Sc5TiW2Zn4 (I4mm) | HSE06 (remark: doubtful: the cell and its end members may not have kept one structure) | formation energy referenced to the P4/mmm phases of Ti3WZn2 and Sc3WZn2: -20.53 meV/atom